Computed values

With EAM (force field), we obtain for orthorhombic Au2Mo [No. 71] a bulk modulus of 153 GPa.
With DFT (PBEsol), we obtain for tetragonal AlLiSe4Zn2 [No. 82] a bulk modulus of 53 GPa.
Calculations on tetragonal Cu5Pt3 [No. 119] with EAM (force field) yield a bulk modulus of 165 GPa.
With PET-OMat-S (machine-learned potential), we obtain for rhombohedral MnSe8Ti4 [No. 166] a bulk modulus of 41 GPa.
With SevenNet-l3i5 (machine-learned potential), we obtain for hexagonal AgCu6Ge [No. 187] a bulk modulus of 130 GPa.
With r2SCAN meta-GGA, we obtain for tetragonal Ag2S2Sr [No. 139] a bulk modulus of 65 GPa.
With PET-OMat-S (machine-learned potential), we obtain for trigonal F6LiNaSn [No. 149] a bulk modulus of 48 GPa.
Calculations on tetragonal AlFe2Mn [No. 123] with PET-OMat-S (machine-learned potential) yield a bulk modulus of 102 GPa.
With PET-OMat-S (machine-learned potential), we obtain for ScPt5 [P6/mmm] a bulk modulus of 187 GPa.
Calculations on monoclinic MnP2PdZr4 [No. 6] with PET-OMat-S (machine-learned potential) yield a bulk modulus of 135 GPa.
Calculations on Ga3AlBAs5 [R3m] with PET-OMAD-S (machine-learned potential) yield a bulk modulus of 74 GPa.
Calculations on orthorhombic NbO4Ta [No. 31] with MACE-MPA-0 (machine-learned potential) yield a bulk modulus of 215 GPa.